DFT results

crystal, system, theory, remark, O K-edge absorption cross section at the 1st of 2 peaks [Mb], absolute height of the 2nd of 2 peaks in the oxygen K-edge absorption spectrum [Mb]
amorphous oxide of In and Zn in the atomic ratio 1:3, "O atom (neighbours Zn at 1.98 Å (which has 4 O), Zn at 2.02 Å (4 O), In at 2.17 Å (5 O), In at 2.37 Å (6 O)), pristine structure from quench run 6, 1 eV line broadening, absolute energy scale set by the measured peak of ZnO", r²SCAN with half a core hole, not checked against measurements; a learned potential made the glass, 1.10, 0.54